Calculated properties

potassium uranium tantalum oxide (K4UTa3O12) in Im-3m
functional: r2SCAN+U shifted to the HSE06 gap
long-wavelength limit of the optical refractive index n∞: 2.07
ε_inf: 4.29
589 nm refractive index: 2.13
Abbe coefficient: 25
absorption threshold for vertical transitions at α = 1 μm⁻¹: 4.48 eV
calculated offset of the absorption onset above the band gap: 1.13 eV

ScIr2Ga7 in I4/mmm
functional: DFT-r2SCAN
mean Bader basin volume V_Bader of Sc: 11.3 Å³
mean Bader basin volume V_Bader of Ir: 23.1 Å³
mean Bader basin volume V_Bader of Ga: 16.1 Å³

Y2C2Te in C2/c
functional: DFT-r2SCAN
N(EF): 0.20 per eV per atom

calcium bismuth oxide (Ca2Bi2O7) in Imma
functional: DFT-r2SCAN
mean Bader basin volume V_Bader of Ca: 12.6 Å³
mean Bader basin volume V_Bader of Bi: 12.7 Å³
mean Bader basin volume V_Bader of O: 15.0 Å³